Task: estimate the BEEF-vdW result for CdSiTeO6 [P312] (remark: doubtful).
Answer: hole conductivity effective mass (directional harmonic mean) 5.173 m0

Task: estimate the DFT (PBEsol) result for Pb3STeSe [C2/m] (remark: doubtful: the gap is so narrow that the bands may be inverted).
Answer: hole conductivity effective mass (directional harmonic mean) 0.093 m0

Q: What does DFT-LDA give for KBr2Cl [R-3m]?
A: The hole conductivity effective mass (directional harmonic mean) is 1.668 m0, the maximum zone-centre phonon frequency ω_max of the modelled cell is 221.5 cm⁻¹ and the mixing enthalpy with respect to R-3m KBr3 and R-3m KCl3 is 62.17 meV atom⁻¹.

Q: What does HISS give for RbCdIrBr4Cl2 [C2] (remark: doubtful)?
A: The hole conductivity effective mass (directional harmonic mean) is 2.264 m0.

Task: estimate the MVS result for ZnC2N2S2 [C2/m] (remark: doubtful).
Answer: hole conductivity effective mass (directional harmonic mean) 1.025 m0

Task: estimate the AM05 result for KRbNa2Cd2Te4 [C222].
Answer: hole conductivity effective mass (directional harmonic mean) 0.597 m0

Task: estimate the DFT-LDA result for CsAgC2 [P4/mmm].
Answer: hole conductivity effective mass (directional harmonic mean) 0.749 m0

Task: estimate the rMGGAC result for Sr2GaNbO6 [I4/m] (remark: doubtful).
Answer: hole conductivity effective mass (directional harmonic mean) 1.424 m0

Q: What does DFT (PBEsol) give for PbZnSSe [P63mc] (remark: doubtful)?
A: The hole conductivity effective mass (directional harmonic mean) is 0.549 m0.

Task: estimate the DFT (r2SCAN) result for Zn5S3SeTe [R3m].
Answer: hole conductivity effective mass (directional harmonic mean) 0.321 m0

Q: What does DFT (r2SCAN) give for AcRhH6 [R-3m]?
A: The hole conductivity effective mass (directional harmonic mean) is 0.493 m0.

Q: What does DFT (r2SCAN) give for KN3 [P4/mmm]?
A: The hole conductivity effective mass (directional harmonic mean) is 2.003 m0.

Q: What does mTASK give for SnSi4O9 [C2]?
A: The hole conductivity effective mass (directional harmonic mean) is 3.274 m0.

Q: What does r2SCAN+D3(BJ)-ATM give for Zn2Sn2GeO8 [C2] (remark: doubtful)?
A: The hole conductivity effective mass (directional harmonic mean) is 1.785 m0.

Task: estimate the DFT (PBEsol) result for aluminum vanadate [F-43m] (remark: doubtful).
Answer: hole conductivity effective mass (directional harmonic mean) 1.802 m0

Task: estimate the DFT (PBEsol) result for Al2B2P3Sb [R3m].
Answer: hole conductivity effective mass (directional harmonic mean) 0.306 m0, Hill shear modulus 60.25 GPa, Young's modulus (Voigt–Reuss–Hill average) 150.2 GPa, c11 181.1 GPa and c12 50.95 GPa

Q: What does DFT-LDA give for AlGa3O4F4 [P-6m2]?
A: The hole conductivity effective mass (directional harmonic mean) is 2.235 m0.

Q: What does DFT-LDA give for RbYSSe [R3m]?
A: The hole conductivity effective mass (directional harmonic mean) is 0.460 m0.

Q: What does DFT (PBEsol) give for CoIr3Sb4Te4 [R3]?
A: The hole conductivity effective mass (directional harmonic mean) is 0.277 m0, the Hill shear modulus is 82.34 GPa, the Young's modulus (Voigt–Reuss–Hill average) is 204.1 GPa, the maximum zone-centre phonon frequency ω_max of the modelled cell is 237.9 cm⁻¹, the mixing enthalpy with respect to P213 IrSbTe and P213 CoSbTe is 7.648 meV atom⁻¹ and the Hill-averaged Poisson ratio is 0.239.

Q: What does hybrid DFT (HSE06) give for NaZrO3 [C2/m] (remark: doubtful)?
A: The hole conductivity effective mass (directional harmonic mean) is 6.287 m0.

Task: estimate the rVV10 result for Hf3S4Se2 [Cm].
Answer: hole conductivity effective mass (directional harmonic mean) 0.328 m0, Hill shear modulus 24.30 GPa, Young's modulus (Voigt–Reuss–Hill average) 60.03 GPa and Hill-averaged Poisson ratio 0.235

Task: estimate the DFT (PBEsol) result for LaSeF [R-3m].
Answer: hole conductivity effective mass (directional harmonic mean) 0.711 m0, Hill shear modulus 18.33 GPa, Young's modulus (Voigt–Reuss–Hill average) 49.88 GPa, c11 99.40 GPa and c12 40.74 GPa

Q: What does TM give for KLiCdO2 [P3m1]?
A: The hole conductivity effective mass (directional harmonic mean) is 0.969 m0.

Q: What does DFT (r2SCAN) give for SrAg2S2 [P-3m1]?
A: The hole conductivity effective mass (directional harmonic mean) is 0.446 m0.